{"compound": "(10-14) facet of MgCl₂", "system": "top Mg atom (originally bonded to 5 Cl) carrying 2 acnac (the surface has 2 Cl fewer; acnac = 4-iminopent-2-en-2-olate), 1.56 nm² surface cell", "method": "r²SCAN+rVV10", "Bader charge of the Mg atom [e]": 1.76, "net Bader charge of all ligands [e]": -1.75, "outward displacement of the Mg atom [Å]": 0.55, "shortest bond length between the Mg atom and the surface [Å]": 2.57, "number of bonds still linking the Mg atom to the surface": 3}